{"formula": "HfSiO4", "sg": "I41/amd", "case": "Al on Si's site", "xc": "hybrid DFT (HSE06)", "remark": "the carriers may be the host's own; a charge may not be stable; the host's gap may be too narrow; not checked against measurements", "ε(+/0) − Ev [eV]": 0.21, "Ec − ε(+/0) [eV]": 7.03}
{"formula": "ligand-transfer intermediate in the gas-phase reaction IrH3F3 + SiH4 → IrH4F2 + SiH3F", "case": "quartet, whose only reacting bonds are the old Ir-F and the new Si-F", "xc": "ωB97X-D3(BJ)", "Ir–F separation for the bond that undergoes scission in the reaction [Å]": 2.38, "MBO of the Ir–F bond that breaks in the reaction": 0.09, "Si–H separation for the bond that undergoes scission in the reaction [Å]": 5.05, "MBO of the Si–H bond that breaks in the reaction": 0.00, "Ir–H distance (bond formed in the reaction) [Å]": 3.63, "Mayer bond order (MBO) of the Ir–H bond created during the reaction": 0.00}
{"formula": "amorphous InGaO_x (In/Ga = 1/2)", "case": "O atom (bonded to 1 In and 2 Ga at 1.87 to 2.14 Å), defect-free, melt-quenched sample 7", "xc": "DFT (r2SCAN)", "remark": "such values missed their lab check; a learned potential made the glass", "C_Q(¹⁷O) [MHz]": 5.66, "quadrupolar asymmetry": 0.17}
{"formula": "Rh", "sg": "Fm-3m", "case": "surface step with line direction [1-12] on the (110) plane, mean for Rh atoms coordinated by 11 atoms within 3.20 Å, non-reconstructed (7 5 -1) vicinal with single-height steps separating terraces of width 6.5 Å", "xc": "DFT-PBEsol", "z − z_bulk (z along the outward normal of the vicinal surface) [Å]": 0.03, "mean bond strain with respect to the bulk crystal [%]": -0.5, "centre of the occupied d band (εd − EF) [eV]": -3.00}
{"formula": "a-Hf2Si2O5N2", "case": "reaction Si-O + HBr → Si-Br + H-O of one molecule with one Si-O bond, at a 1.68 Å bond chosen as representative, where the Si under attack is bound to 2 O and 2 N and the departing O to 1 Si and 2 Hf, that O having back bonds at 92° and 127° to the bond", "xc": "PBE0-D3(BJ) on r2SCAN+rVV10 geometries", "remark": "a learned potential made the glass", "calculated zone-center band gap of the bare supercell before adding the molecule [eV]": 4.85}
{"formula": "aqueous Si(CH3)3-NHSiH3 + H2F3⁻ reaction (Si–N cleavage, SiCN cluster model)", "case": "3 more waters included explicitly, 1 mol dm⁻³ etchant, proceeds directly with no adduct", "xc": "ωB97M-V/C-PCM//B3LYP-D4", "remark": "this method missed its lab check", "G_rel of the reactant complex (RC) at 25 °C, with the infinitely separated reactants set to zero [kJ/mol]": 42.5, "ΔGTS vs. isolated reactants (Si–F formation + Si–N scission + H transfer, T = 25 °C) [kJ/mol]": 75.1, "Gibbs free energy of the product complex relative to the separated reactants at 25 °C [kJ/mol]": 12.4}
{"formula": "gas-phase formation of SiH(CH3)2(SCH3) and CH4 from SiH(CH3)3 and CH3SH by protonolysis", "xc": "r2SCAN-D4//ωB97X-D3(BJ)", "remark": "the same calculation in ωB97M-V missed its lab check on activation energies", "H(TS) − H(separated reactants) at 298 K on the singlet (S = 0) surface [kJ/mol]": 193.5}
{"formula": "the aqueous cleavage of the Si-H bond of SiH(GeH3)(OH)-H (a cluster model of SiGe) by OH⁻", "case": "3 further explicit waters, etchant at 1 mol/L, associative path", "xc": "ωB97M-V/SMD//B3LYP-D4", "remark": "this method missed its lab check", "ΔE‡_elec(gas) contribution to ΔG‡ (25 °C) [kJ/mol]": 33.5, "continuum solvation correction ΔΔG_solv to the free-energy barrier at 25 °C [kJ/mol]": 12.5, "ZPE correction to the activation free energy at 25 °C [kJ/mol]": -0.4, "thermal enthalpy term ΔH‡_therm of the Gibbs energy of activation at 25 °C [kJ/mol]": -6.4, "contribution of the entropy of activation to ΔG‡ at 25 °C (−TΔS‡) [kJ/mol]": 16.8}
{"formula": "[Mn(C3H2O4)2(H2O)2]²⁻ in aqueous solution", "case": "octahedral, sextet, ligand bound by 4 carboxyl O; ligand, in any protonation state: malonate", "xc": "B3LYP-D4/C-PCM with no outer waters", "highest ν_harm [1/cm]": 3837}
{"formula": "compacted SiO2 glass", "case": "reaction Si-O + H2 → Si-H + H-O of one molecule with one Si-O bond, transition state for attack on a representative 1.61 Å Si–O bond, attacked Si coordinated by 4 O, leaving O by 2 Si at 142° to that bond", "xc": "r2SCAN+rVV10", "remark": "the glass is a bond-switching model", "net Bader charge of the silicon atom under attack [e]": 3.20, "partial charge (Bader) on the leaving O [e]": -1.52, "Bader charge on the attacking H atom of the molecule [e]": -0.61, "atoms-in-molecules (AIM) net charge of the transferred hydrogen [e]": 0.57}
{"formula": "parallel AbC AbC-stacked bilayer PbCl2 (CdI2-type)", "case": "site letters run upward through the stack, cations lowercase and anions uppercase", "xc": "optB86b-vdW", "remark": "not checked against measurements", "calculated band-gap energy [eV]": 2.9}
{"formula": "clean α-Al2O3(1-102)", "case": "Hf atom (bonded to 4 Cl, and to 2 O of the surface) of intact adsorbed HfCl4, adsorbate coverage of 0.82 per nm²", "xc": "r2SCAN ΔSCF on r2SCAN+rVV10 geometries", "remark": "not checked against measurements; less sure for a transition metal in a compound", "Hf 4f7/2 binding energy shift relative to Hf bonded to 4 Cl in gas-phase HfCl4 [eV]": -1.88, "initial-state contribution to the hafnium 4f7/2 chemical shift from hafnium with 4 bonded chlorine neighbours in HfCl4 vapour [eV]": -0.79, "screening term in ΔEB(Hf 4f7/2) relative to Hf bound to 4 Cl in HfCl4(g) [eV]": -1.09}
{"formula": "Pd_Ti in TiSi2(131) (C54 phase, Si/Ti termination, site depth 2.8 Å)", "case": "cell edges a₀ < b₀ < c₀", "xc": "rev-vdW-DF2", "remark": "this method missed its lab check on pure metals", "ΔE_sub (Pd from Pd(s), Ti to Ti(s)) [eV]": 1.42, "ΔE_seg (this site minus the equivalent site at 4.6 Å depth) [eV]": 0.22}
{"formula": "N diffusion along the coincidence interface of Ir(111) with N-terminated WC-type TaN(0001)", "case": "matched at 16:13 surface cells, rotated by 13.9°, TaN strained by 2.7% and 2.7%", "xc": "DFT-PBEsol", "remark": "the same calculation in r2SCAN missed its lab check; an idealized interface", "substitutional N energy relative to the most stable N site there [eV]": 0.54}
{"formula": "an O vacancy with added N near the interface of amorphous Al2O3 on amorphous InGa3Zn2O8", "case": "1.1 Å into the amorphous InGa3Zn2O8 from interface 1", "xc": "DFT (r2SCAN)", "remark": "one site in one model; a lower structure may be missing; the passivant doesn't stay bonded at the defect; includes a wider rearrangement of the stack; an unsure charge correction; not checked against measurements", "N binding energy with EF at the valence band edge of a-InGa3Zn2O8 (free-atom reference, positive = bound) [eV]": 4.69}
{"formula": "a-In–Ga–Zn–O with cation ratio In:Ga:Zn = 2:1:3", "case": "O atom (bonded to 2 In, 1 Ga and 1 Zn; 2.72 Å from the defect) at an O vacancy holding one H (charge -1; as H on metal; the missing O was bonded to 2 In and 2 Zn; nearest metals In at 2.2 Å, In at 2.3 Å, Zn at 2.4 Å, Ga at 2.9 Å and Zn at 3.0 Å)", "xc": "HSE06 on r2SCAN geometries", "remark": "such values missed their lab check; a learned potential made the glass; it may ionize in a larger cell; metals trap two of the electrons, and in HSE06 such forms are almost never as stable as charge +1", "C_Q(¹⁷O) [MHz]": -2.90}
{"formula": "abstraction reaction Ti(CH3)Cl3 + H → Ti(CH2)Cl3 + H2 in the gas phase", "xc": "transition-state theory with Eckart tunneling on ωB97M-V//ωB97X-D3(BJ)", "remark": "not checked against measurements", "log₁₀[k∞(100 °C)/(cm³ molec⁻¹ s⁻¹)]": -14.6, "log₁₀[k∞(200 °C)/(cm³ molec⁻¹ s⁻¹)]": -13.8, "log₁₀[k∞(300 °C)/(cm³ molec⁻¹ s⁻¹)]": -13.3, "log₁₀[k∞(400 °C)/(cm³ molec⁻¹ s⁻¹)]": -12.8}
{"formula": "β-phase Si3N4 (0001) surface with areal densities of 6.0 NH2/nm² and 6.0 NH/nm²", "case": "band of the antisymmetric N-H stretch of NH2 bonded to Hf (the higher in wavenumber of 2 such; one mode per cell) at the reacting site before the step N-HfCl(NH2)2* + NH3 → N-Hf(NH2)3* + HCl (earlier: HfCl4 binds at N-H and loses Cl as HCl, then NH3 replaces the grafted group's Cl with NH2, releasing HCl (twice)), computational cell 1.5 nm² in area", "xc": "rev-vdW-DF2", "remark": "not checked against measurements", "absolute IR intensity A per cell (E-field perpendicular to the surface) [km/mol]": 0.7}
{"formula": "Br-covered GaAs(110) at a coverage of 4.4 Br atoms/nm², starting from the clean surface", "case": "reaction HBr(g) → Br(surface) + 1/2 H2(g), periodic surface cell, 1.35 nm² in area", "xc": "HSE06//r2SCAN+rVV10", "remark": "r2SCAN+rVV10 missed its lab check on metals; a rebuilt layer, which a real surface needn't reach", "average ΔE of reaction over the coverage range from zero to the present coverage [eV]": -0.88}
{"formula": "added Li atom in a-W4N", "case": "starting positions at the largest voids, after relaxation, mean over sites", "xc": "DFT (r2SCAN)", "remark": "not checked against measurements; a learned potential made the glass", "dissolution energy relative to bulk Li [eV]": 0.17}
{"formula": "interstitial Sb in a-Si:H with 10 at.% H", "case": "charge state q = +1, electron chemical potential at midgap, average over the cells' most stable sites", "xc": "DFT (r2SCAN)", "remark": "not checked against measurements; a learned potential made the glass; the glass settled further in some cells", "dissolution energy relative to bulk Sb [eV]": 0.02, "insertion energy relative to an isolated Sb atom [eV]": -2.52}
{"formula": "the aqueous cleavage of the W-O bond of WO2(OH)-OWO2OH (a cluster model of WO3) by acid hydrolysis with H3O⁺", "case": "1 further explicit water, etchant at 1 mol/L, hydrolysis", "xc": "r2SCAN-D4/SMD//B3LYP-D4", "remark": "this method missed its lab check; rough, as its top isn't a saddle; the metal has fewer neighbors than in many solids, so may react far more easily than its film; the metal may hold too few waters; with so few waters the barrier may be far off; ωB97M-V's barriers on metals are below measured ones; forms with a further bridge, which can be much lower, were left out", "effective activation Gibbs energy at 25 °C (maximum rise above the lowest preceding minimum, reactants included) [kJ/mol]": 46.3, "base-10 logarithm of the per-bond Eyring rate in s⁻¹ at 25 °C and an etchant concentration of 1 mol L⁻¹": 4.7}
{"formula": "wurtzite ZnO", "sg": "P63mc", "case": "Ag on Zn's site next to In on Zn's site, in its lowest form at each charge", "xc": "DD-r2SCAN", "remark": "its two charges lie on unlike sites or axes; not checked against measurements", "ε(+/0) − Ev [eV]": 1.14, "d(ET − EV)/dp, +1/0 level [meV/GPa]": 1, "pressure coefficient of the (+1/0) transition level relative to the conduction band, as depth below the CBM [meV/GPa]": 15}
{"formula": "gas-phase reaction AlMeCl2 → AlMeCl + Cl", "xc": "a collision-limit estimate on CCSD(T)//PBE0-D3(BJ)", "remark": "not checked against measurements", "log10(k∞,max/s⁻¹) at 200 °C": -37.9, "log10(k∞,max/s⁻¹) at 300 °C": -28.4, "log10(k∞,max/s⁻¹) at 400 °C": -21.7}
{"formula": "bond-breaking step MoI4* → MoI3* + I* on hydrogen-precovered molybdenum (110), 10.7 H nm⁻²", "case": "slab area 1.12 × 10⁻¹⁴ cm² per cell", "xc": "harmonic transition-state theory on r2SCAN+rVV10//rev-vdW-DF2", "remark": "the same calculation in rev-vdW-DF2 missed its lab check on clean surfaces' barriers; it may split as it lands; the barrier may be too high, as the path starts above the reactants' lowest state; may be too fast, as any rise to the separated fragments isn't counted", "log10(k1/s⁻¹), forward step, T = 200 °C": 3.2, "log10(k1/s⁻¹), forward step, T = 300 °C": 4.8, "log10(k1/s⁻¹), forward step, T = 400 °C": 5.9}
{"formula": "diamond (C)", "case": "Co_{C} center, charge -2, spin 3/2, about Td symmetry, nucleus: C with 4 C at 1.52 to 1.55 Å, 3.92 Å from the atom with the most spin, mean of 12 alike", "xc": "r2SCAN on HSE06 geometries", "remark": "in a test radical the isotropic part was over 25% off the all-electron value", "¹³C Fermi contact term a [MHz]": 10.0, "dipolar ¹³C hyperfine coupling constant T (A∥ = a_iso + 2T) [MHz]": 0.85}
{"formula": "baddeleyite (ZrO2)", "case": "nearest-neighbor Ti_{Zr}–F_{O} pair, charge 0, spin 1/2, on the O site with 3 Zr at a mean 2.09 Å, about C1 symmetry, nucleus: O with 1 Ti at 2.08 Å and 3 Zr at 2.14 to 2.24 Å, 2.08 Å from the atom with the most spin", "xc": "DD-PBE0 on HSE06 geometries", "¹⁷O A_iso [MHz]": 1.82, "anisotropic ¹⁷O hyperfine coupling constant b (A∥ = a + 2b) [MHz]": -3.19, "Voronoi spin population of the atom [electrons]": 0.020}
{"formula": "ZnInGaO4", "sg": "R3m", "case": "Sc_{Zn} center, ordered host, 1×10²⁰ defects per cm³ in charge state +1, excluding free-carrier scattering", "xc": "r2SCAN + T-matrix and Boltzmann transport", "remark": "this method missed its lab check on dopants that give free carriers; the defect's scattering is probably a little low; the real, disordered material conducts heat much less well", "lattice contribution to the thermal conductivity in the c direction at room temperature [W/m-K]": 16.8}
{"formula": "one Cu adatom on 0.25 ML C/Pt(111)", "xc": "r2SCAN+rVV10", "remark": "not checked against measurements; a lower route may have been missed; the program warned about an electronic state; the added element's arrangement is assumed", "Ed (hopping, easiest direction) [eV]": 0.498}
{"formula": "a 5-atom Pt cluster on bare RuO2(110)", "case": "lowest flat-lying form", "xc": "DFT-PBEsol", "remark": "the slab's magnetism may be an artefact", "minimum intra-cluster Pt-Pt bond length [Å]": 2.44, "minimum distance to surface O atoms [Å]": 2.04, "Bader net charge on the supported cluster (positive = electron-deficient) [e]": 0.70, "net spin magnetisation of the cluster by Hirshfeld partitioning [μB]": 0.0, "adhesion energy of the cluster to the support, without cluster relaxation energy (positive = attractive) [eV]": 8.41}
{"formula": "the gas-phase ligand exchange Sb(N(CH3)2)3 + BH3 → SbH(N(CH3)2)2 + BH2N(CH3)2", "xc": "ωB97M-V//ωB97X-D3(BJ)", "Eckart κ(T) for the highest transition state at T = 100 °C": 1, "Eckart κ(T) for the highest transition state at T = 200 °C": 1, "Eckart κ(T) for the highest transition state at T = 300 °C": 1, "Eckart κ(T) for the highest transition state at T = 400 °C": 1}
{"formula": "hexagonal BN", "case": "C_{N} center, at the measured lattice, charge +1, atom: C with 3 B at 1.53 Å, part of the defect", "xc": "DFT (r2SCAN)", "C Bader charge q (ground state) [e]": -1.85}